Computed values

YNa<sub>3</sub>P<sub>2</sub>O<sub>8</sub> in C2/m, monoclinic; r2SCAN+D3(BJ)-ATM (remark: doubtful); hole effective mass (harmonic mean over directions): 3.542 m₀